First-principles data

| compound | case | theory | remark | result |
|---|---|---|---|---|
| Ga2O3 with an amorphous structure | 15 O atoms (those within 4 Å of the defect) at an O vacancy holding one H (charge +1; as H on metal; the missing O was bonded to 3 Ga; nearest metals Ga at 1.8 Å, Ga at 2.0 Å, Ga at 2.3 Å, Ga at 3.1 Å and Ga at 3.2 Å) | r²SCAN | not checked against measurements; a learned potential made the glass; without the cell's charged background, about 0.2 eV higher per unit of positive charge | mean O 1s binding energy shift in the initial-state approximation, relative to the same atoms without the defect -0.06 eV |
| InGaZnO4 in a low-density amorphous state at 5.53 g/cm³ | 10 O atoms (those within 4 Å of the defect) at an O vacancy (charge 0; the missing O was bonded to 1 In, 1 Ga and 2 Zn; nearest metals Ga at 1.6 Å, Zn at 1.8 Å, In at 2.2 Å, Zn at 2.6 Å and Ga at 3.5 Å) | r²SCAN | not checked against measurements; a learned potential made the glass | mean O 1s binding energy shift in the initial-state approximation, relative to the same atoms without the defect -0.03 eV |
| amorphous SiO2 on β-Ga2O3(010) | model's 2 O atoms bonded to two Ga in the β-Ga2O3 in a stack | PBEsol on HSE06 geometries | atoms' shifts narrowly missed their lab check; one small model of the interface | mean initial-state O 1s binding-energy shift (relative to the mean line inside the β-Ga2O3) -1.42 eV; lowest initial-state O 1s binding-energy shift (relative to the mean line inside the β-Ga2O3) -1.53 eV; highest initial-state O 1s binding-energy shift (relative to the mean line inside the β-Ga2O3) -1.31 eV |
| gallium zinc oxide (amorphous, 1 Ga per 5 Zn) | 10 O atoms (those within 4 Å of the defect) at an O vacancy (charge 0; the missing O was bonded to 2 Ga and 1 Zn; nearest metals Ga at 1.4 Å, Ga at 1.6 Å, Zn at 1.7 Å, Zn at 3.3 Å and Zn at 3.4 Å) | r²SCAN | not checked against measurements; a learned potential made the glass | mean O 1s binding energy shift in the initial-state approximation, relative to the same atoms without the defect -0.01 eV |